First-principles data

Calculations on a (100) slab of orthorhombic sodium nickel oxide (NaNiO$_2$) (Pmmn) (4.2-Å-thick slab) with DFT (PBEsol) (remark: doubtful) yield a work function Φ of 4.1 eV.

Calculations on tetragonal Cu$_8$Si (I4/mmm) with DFT (PBEsol) yield a c$_{33}$ of 209.4 GPa, a c$_{44}$ of 85.34 GPa, a Voigt-Reuss-Hill Poisson ratio ν$_{VRH}$ of 0.358, a polycrystalline longitudinal sound velocity of 5.260 km/s, a shear sound speed (polycrystalline) of 2.473 km/s and a Debye temperature Θ$_D$ from the average sound velocity of 368.2 K.

With DSH, we obtain for monoclinic scandium oxide a computed maximum gap around the Fermi energy of 6.476 eV and a computed HOMO-LUMO gap of 6.476 eV. When Sc2O3 (Ia-3) is measured, the band gap is 6.0 eV (approximate).

Calculations on trigonal BaLa$_2$Se$_3$(10$\bar{1}$0) (P$\bar{3}$m1) (11.3-Å-thick slab) with r2SCAN meta-GGA yield a near-Fermi-level density of states (DOS, window half-width ≈ 0.2 eV) of 0.590 states/eV per atom.

Calculations on tetragonal LaPtInGa$_2$(100) (P4/nmm) (6.6-Å-thick slab) with r2SCAN meta-GGA yield a computed bandgap of 0.0 eV.

With r²SCAN+rVV10, we obtain for the (100) surface of Cs2NiBr5 (I4mm) (15.0 Å film) a magnetization M of 0.1 Bohr magnetons per atom.

Calculations on hexagonal Au$_2$Sb(0001) (P6$_3$/mmc) (4.3-Å-thick slab) with HSE06 hybrid DFT yield a computed bandgap of 0.0 eV.

Calculations on hexagonal CaLaPt$_2$Ni$_6$B$_2$ (P6/mmm) with BLYP (remark: doubtful: the average over energy may be far from the value at the Fermi level itself, and can even change the other way) yield a near-Fermi-level density of states (DOS, window half-width ≈ 0.4 eV) of 0.414 states/eV per atom.